| formula | symmetry | system | functional | calculated widest gap in the density of states around E_F [eV] | calculated highest occupied to lowest unoccupied eigenvalue gap [eV] |
|---|---|---|---|---|---|
| GeN₄Si₂ | Pm | Ge_{Si}⁰ defect (site 1 of 4), cell size N_atoms = 28 | HSE06@PBE | 4.973 | 4.973 |
| Al₂As₃Ga | P3m1 | Gaᵢ⁰ defect, cell size N_atoms = 24 | rSCAN | 0.735 | 0.000 |